DFT results

* Hf4MnFe3 (P4/mmm): MVS average DOS within approximately ±0.4 eV of the Fermi level 0.970 states/eV per atom, spin polarization near the Fermi level -38.88 %, maximum atom-resolved spin moment 2.474 μB
* Ni (nickel) (Fm-3m), (111) slab, 6.0 Å film: r²SCAN average DOS within approximately ±0.2 eV of the Fermi level 0.968 states/eV per atom, spin polarization near the Fermi level -70.77 %, maximum atom-resolved spin moment 0.888 μB
* ZrPbO4 (I41md): GGA-PBEsol harmonic average of the effective mass of holes over crystal directions 1.856 mₑ, G_H 66.84 GPa, E_Hill 177.4 GPa, second-order elastic constant C11 334.3 GPa, second-order elastic constant C12 9.27 GPa
* Sr2HfSnO6 (P21/c), neutral Sr vacancy, 40-atom cell, from the pure elements: DFT-LDA (remark: doubtful: it includes the strain energy of another functional's geometry) defect formation energy 10.0 eV